First-principles data

[PET-OMAD-S (machine-learned potential)] NaLaAg2Zn2 (Cm) (remark: without LO-TO splitting): highest phonon wavenumber at q = 0 (without LO–TO splitting) = 173 cm-1
[DFT-r2SCAN] Ba5SrGaBiO2 (Pmm2): mean atomic volume = 31.5 Å³ per atom
[PBE+D3(BJ)] CaGeSi (R3m), (11-20)-oriented surface, 3.9 Å thick layer (remark: doubtful): electron affinity (EA) = 2.93 eV
[PBEsol+D3] ordered Si1.5Ge1.5N4 (Cc), carbon substitutional on nitrogen (site 4 of 8), 1/16 substitution (remark: doubtful): net spin magnetization integrated over the cell = 0.500 Bohr magnetons, highest spin magnetic moment among all atomic sites = 0.272 Bohr magnetons